Calculated properties

r2SCAN+rVV10 gives AlO3Sc [C2/m] a net magnetization of 0.00 Bohr magnetons per atom. r²SCAN gives Ba4Er3O18Pa3Ra2 [C2/m] (remark: 4f moments left out) a net magnetization of 0.00 Bohr magnetons per atom. HSE06 predicts that rutile O2Ti has a net magnetization of 0.00 Bohr magnetons per atom. r²SCAN gives Na12Sr2Ca(CN2)9 [P-3m1] a net magnetization of 0.00 Bohr magnetons per atom. r²SCAN predicts that Sc3NbN4 [Pm-3m] has a net magnetization of 0.00 Bohr magnetons per atom. HSE06 predicts that Cu2CdSiS4 [Pmc21] has a net magnetization of 0.00 Bohr magnetons per atom. r²SCAN gives Ca2Cu2LuSSi2 [R-3m] a net magnetization of 0.00 Bohr magnetons per atom. r²SCAN predicts that Sc7Se6S [R-3] has a net magnetization of 0.00 Bohr magnetons per atom. r2SCAN+rVV10 gives Bi2GeO8Te [P-1] a net magnetization of 0.00 Bohr magnetons per atom. r²SCAN gives LaRu2RhB2 [Pmma] a net magnetization of 0.00 Bohr magnetons per atom. r2SCAN+rVV10 gives LiMgO3Ta [Imm2] a net magnetization of 0.00 Bohr magnetons per atom. optB86b-vdW predicts that Ba15O14 [Fmmm] has a net magnetization of 0.00 Bohr magnetons per atom.